Computed values

compound & system & method & remark & result \\
\hline
amorphous SiO2 with 4.1×10¹⁴ OH/cm² & reaction Mo(CO)6 → Mo(CO)5* + CO at a full inhibitor layer of butyl(dimethylamino)dimethylsilane (bound by SiMe2(nBu)(NMe2) + H* → SiC6H15* + C2H7N; 2.1 per nm²), less one molecule per cell,, surface cell area 1.45 nm², p = 10 Pa & transition-state theory on ωB97M-V//r²SCAN+rVV10 & not checked against measurements; one patch of a glass that a learned potential made; the slab has a lower form; with estimated vibrations & log₁₀ of the net reaction rate per surface site (s⁻¹) at 150 °C, side reactions ignored -9.3; log₁₀ of the net reaction rate per surface site (s⁻¹) at 250 °C, side reactions ignored -7.6; log₁₀ of the net reaction rate per surface site (s⁻¹) at 350 °C, side reactions ignored -6.4 \\
amorphous InGaZnO4 & Zn atom (bonded to 4 O; 2.04 Å from the defect) at an O vacancy holding one H (charge -1; as H on metal; the missing O was bonded to 2 Ga and 2 Zn; nearest metals Zn at 2.0 Å, Ga at 2.0 Å, Zn at 2.0 Å, Ga at 2.4 Å and Zn at 3.3 Å) & LAK on r²SCAN geometries & such values missed their lab check; a learned potential made the glass; metals trap two of the electrons, and in HSE06 such forms are almost never as stable as charge +1 & C_Q (e²qQ/h) of ⁶⁷Zn 30.0 MHz \\